{"compound": "C15 YCo2", "method": "DFT-r2SCAN", "net spin moment [μB per atom]": 0.7, "expt.": "YCo2 (amorphous): saturation moment per atom 1.07 μB (approximate, moment per Co atom)"}
{"compound": "orthorhombic MnNi5Ga6 intermetallic", "space_group": "Immm, #71", "system": "+2% isotropic strain within the (001) plane", "method": "DFT-r2SCAN", "remark": "not the ground state; doubtful: it relaxed to a cell whose proportions differ from the given one's by over 8%", "net spin moment [μB per atom]": 0.3}
{"compound": "rhombohedral FePtF6 (iron platinum fluoride)", "space_group": "R-3, #148", "method": "DFT-r2SCAN", "net spin moment [μB per atom]": 0.5}
{"compound": "trigonal HfMnCrO6 (hafnium manganese chromium oxide)", "space_group": "P312, #149", "system": "at the lattice parameters of TiMnCrO6", "method": "SCAN+rVV10", "net spin moment [μB per atom]": 0.6}
{"compound": "monoclinic VHf2SSe5", "space_group": "Cm, #8", "system": "at the lattice parameters of VPt2SSe5", "method": "HSE06+D3(BJ)", "net spin moment [μB per atom]": 0.1}
{"compound": "cubic Pt7Ni intermetallic", "space_group": "Fm-3m, #225", "system": "ferromagnetic order", "method": "DFT (LDA)", "net spin moment [μB per atom]": 0.2}
{"compound": "tetragonal EuCo4P3 (europium cobalt phosphide)", "space_group": "P4/mmm, #123", "method": "DFT-HSE06", "net spin moment [μB per atom]": 0.9}
{"compound": "monoclinic CmS2", "space_group": "P2_1/m, #11", "system": "uniaxial [001] strain of -1.6%", "method": "DFT-PBEsol", "net spin moment [μB per atom]": 0.0}
{"compound": "tetragonal Ag2MnSiSe4", "space_group": "I-4, #82", "method": "DFT-r2SCAN", "net spin moment [μB per atom]": 0.0}
{"compound": "orthorhombic WV2CrN4 (tungsten vanadium chromium nitride)", "space_group": "Cmmm, #65", "method": "DFT (LDA)", "net spin moment [μB per atom]": 0.2}
{"compound": "FePt3Cu2", "space_group": "P4/mmm", "method": "DFT-PBEsol", "net spin moment [μB per atom]": 0.7}
{"compound": "tetragonal O (oxygen)", "space_group": "P4_2/mnm, #136", "method": "Hartree-Fock", "net spin moment [μB per atom]": 1.0}
{"compound": "cubic TiMnFe4 intermetallic", "space_group": "F-43m, #216", "system": "+2.25% shear, axes [001] and [110]", "method": "MS0", "remark": "doubtful", "net spin moment [μB per atom]": 1.7}
{"compound": "trigonal K2BaMnV2O8", "space_group": "P-3m1, #164", "system": "+1% isotropic strain within the (11-20) plane", "method": "DFT-r2SCAN", "net spin moment [μB per atom]": 0.4}
{"compound": "hexagonal ScCo5 intermetallic", "space_group": "P6/mmm, #191", "method": "DFT (LDA)", "net spin moment [μB per atom]": 1.0}
{"compound": "Mn2PtNi6", "space_group": "C2/m", "method": "MS1", "net spin moment [μB per atom]": 1.3}
{"compound": "TaNbCo4", "space_group": "P63mc", "system": "spins ferromagnetic", "method": "DFT-r2SCAN", "net spin moment [μB per atom]": 1.2}
{"compound": "orthorhombic Zr2VN3 (zirconium vanadium nitride)", "space_group": "Immm, #71", "system": "uniaxial [100] strain of +0.5%", "method": "DFT (LDA)", "net spin moment [μB per atom]": 0.2}
{"compound": "MnCN2", "space_group": "P-6m2", "method": "HSEsol", "net spin moment [μB per atom]": 0.0}
{"compound": "rhombohedral GdKSe2 (gadolinium potassium selenide)", "space_group": "R-3m, #166", "system": "at the lattice parameters of GdTlSe2", "method": "DFT-r2SCAN", "net spin moment [μB per atom]": 1.8}
{"compound": "MnSe", "space_group": "P-3m1", "system": "-2% biaxial strain in the (0001) plane", "method": "rev-vdW-DF2", "net spin moment [μB per atom]": 0.0}
{"compound": "Fe2CoAlC", "space_group": "P4/mmm", "system": "at 1.5 GPa", "method": "DFT-r2SCAN", "net spin moment [μB per atom]": 1.0}
{"compound": "orthorhombic Mn2FePd6 intermetallic", "space_group": "Fmmm, #69", "method": "EV93", "remark": "not the ground state", "net spin moment [μB per atom]": 1.4}
{"compound": "tetragonal Ti2Co4GeAl", "space_group": "P4/mmm, #123", "method": "SCAN", "net spin moment [μB per atom]": 0.4}